Crystal & Space group & Theory & Remark & Formation enthalpy [eV per atom] \\
\hline
HfZrTiSe6 & P312 & vdW-DF-cx & doubtful: it includes the strain energy of another functional's geometry & -1.33 \\
K2TlLi3I3Br3 & Cm & PET-MAD-S 1.6 (machine-learned potential) & - & -1.61 \\
CsKPdBr4 & Pmmm & PET-OMAD-S (machine-learned potential) & - & -1.29 \\
CsCl-type RhIn & Pm-3m & DFT (PBEsol) & - & -0.43 \\